a-InZnO (In:Zn = 1:5), Zn atom (neighbours O at 1.94, 2.00 and 2.01 Å; H at 1.74 Å; nearest metal Zn at 2.74 Å; 1.74 Å from the defect) at an O vacancy holding one H (charge +1; as H on metal; the missing O was bonded to 2 In and 1 Zn; nearest metals Zn at 2.0 Å, In at 2.1 Å, In at 2.5 Å, Zn at 2.8 Å and Zn at 3.2 Å); r²SCAN (remark: such values missed their lab check; a learned potential made the glass); zinc-67 quadrupolar coupling C_Q 11.6 MHz; quadrupolar asymmetry parameter ηQ 0.76
a-GaZnO (Ga:Zn = 1:5), Zn atom (bonded to 4 O at 1.91 to 2.03 Å), melt-quench model no. 7, without defects; r2SCAN with semicore states (remark: such values missed their lab check; a learned potential made the glass); zinc-67 quadrupolar coupling C_Q -18.0 MHz
amorphous In-Zn oxide (In:Zn = 1:2), Zn atom (bonded to 5 O; 3.56 Å from the defect) at interstitial H (charge -1; as a hydroxyl; nearest metals In at 2.5 Å, In at 2.6 Å, In at 2.8 Å, In at 2.9 Å and In at 3.3 Å); r²SCAN (remark: such values missed their lab check; a learned potential made the glass; metals trap two of the electrons, and in HSE06 such forms are almost never as stable as charge +1; includes a lasting rearrangement of the glass); zinc-67 quadrupolar coupling C_Q 11.6 MHz; quadrupolar asymmetry parameter ηQ 0.72
amorphous In-Ga-Zn oxide (In:Ga:Zn = 2:1:3), Zn atom (bonded to 4 O; to 5 O without the defect; 2.28 Å from the defect) at an O vacancy (charge +2; the missing O was bonded to 2 In and 1 Zn; nearest metals Zn at 2.3 Å, In at 2.3 Å, In at 2.8 Å, In at 3.1 Å and In at 3.2 Å); HSE06 on r2SCAN geometries (remark: such values missed their lab check; a learned potential made the glass); zinc-67 quadrupolar coupling C_Q 32.5 MHz